{"compound": "intermetallic Y₂Cu₄Pb₅", "space_group": "I4/mmm", "method": "r2SCAN+rVV10", "D(E) averaged from about 0.4 eV below to about 0.4 eV above EF [states/eV per atom]": 0.447}